{"compound": "BaAg2", "space_group": "P6/mmm", "method": "DFT (r2SCAN)", "states at the Fermi level [per eV per atom]": 0.34}
{"compound": "SrPt3O4", "space_group": "Pm-3n", "method": "DFT (r2SCAN)", "shear modulus [GPa]": 70.3, "Young's modulus [GPa]": 189, "Poisson ratio": 0.34, "density [g/cm³]": 12.1, "hydrostatic bulk modulus [GPa]": 199, "universal anisotropy index": 0.05}
{"compound": "Ba2NdSbO6", "space_group": "Fm-3m", "method": "hybrid DFT (HSE06)", "remark": "4f levels left out", "calculated least direct gap [eV]": 5.71, "calculated band gap with spin-orbit coupling [eV]": 5.71, "calculated least direct gap with spin-orbit coupling [eV]": 5.71}
{"compound": "La4Rh2Ag5", "space_group": "P2/m", "method": "DFT (r2SCAN)", "width of hyperbolic range [eV]": 0.00, "mean interband ε2 from 800 to 2500 nm": 40}
{"compound": "Sr2CaCu", "space_group": "Cmcm", "method": "DFT (r2SCAN)", "electrons per atom (filled shells, Cu 3d)": 9.9, "band centre from the Fermi level (filled shells, Cu 3d) [eV]": -2.84}
{"compound": "Cs6SI2Cl2", "space_group": "C2/m", "method": "hybrid DFT (HSE06)", "calculated least direct gap [eV]": 2.72, "calculated band gap with spin-orbit coupling [eV]": 2.72, "calculated least direct gap with spin-orbit coupling [eV]": 2.72}
{"compound": "CsKPH", "space_group": "P3m1", "method": "r2SCAN+rVV10", "distance to the next valence band [eV]": 0.39}
{"compound": "Tl2TiBr5Cl", "space_group": "I4mm", "method": "r2SCAN+rVV10", "field gradient Vzz (Tl) [×10²¹ V/m²]": 2.32, "field gradient's asymmetry (Tl)": 0.18, "field gradient Vzz (Ti) [×10²¹ V/m²]": -1.79, "field gradient's asymmetry (Ti)": 0.00, "quadrupole coupling size (Ti) [MHz]": 10.7, "highest NQR line (Ti) [MHz]": 2.29}